DFT results

Compound; Space group; Case; Method; Remark; Result
Ga2AlP3; C222; -; r2SCAN; -; hole mass (harmonic mean over directions) 0.274 m_e
SiAsS; P-1; sheet, 1 layer; HLE17; -; hole mass (harmonic mean over directions) 2.498 m_e
Y2STeSe; Cm; -; r2SCAN+D3(BJ); -; "hole mass (harmonic mean over directions) 1.200 m_e; energy of mixing from Y2SSe2 and Y2STe2 in the R3m structure 15.83 meV/atom"
Ga2Al3N5; Imm2; -; WC; -; hole mass (harmonic mean over directions) 0.887 m_e
Rb2AsOF5; I4mm; -; HSE06; doubtful; hole mass (harmonic mean over directions) 4.779 m_e
Fr3KBr4; Cmmm; -; PBEsol; doubtful; hole mass (harmonic mean over directions) 1.218 m_e
rubidium dibromoiodide; C2/m; -; r2SCAN; doubtful; hole mass (harmonic mean over directions) 1.343 m_e
HgP2; Cm; -; r2SCAN; doubtful; hole mass (harmonic mean over directions) 1.834 m_e